DFT results

Q: What does rev-vdW-DF2 give for the band of the skeletal bend at N bonded to two C, Hf and Mg (mixed with the Hf-N stretch of N bonded to two C, Hf and Mg; one mode per cell) at the reacting site after the step Mg-O-H* + Hf(NMe2)4 → Mg-O-Hf(NMe2)3* + HNMe2 (earlier: MgCp2 binds at O-H and loses Cp as CpH, then H2O replaces the grafted group's Cp with OH, releasing CpH) on hydroxylated (101) face of α-cristobalite SiO₂ with 4.9 OH nm⁻² present as single silanols (1.6 nm² cell) (remark: such values missed their lab check in r2SCAN+rVV10; the product may have lower forms)?
A: The band position (harmonic approximation) is 478 cm⁻¹.